{"compound": "ordered ZnSe₀.₂₅S₀.₇₅", "space_group": "No. 215", "system": "C_Zn, an ordered alloy", "method": "DD-RSH-CAM", "d_min(C–S), q = -2 [Å]": 1.63, "C off-site displacement, q = -2 [Å]": 2.71}